Calculated properties

P replacing O (site 7 of 9) in triclinic La2W2O9 (1 in 18) was studied in DFT (PBEsol), where its total spin moment per cell equals 1 μB and its largest local spin magnetic moment μ_spin equals 0.402 μB.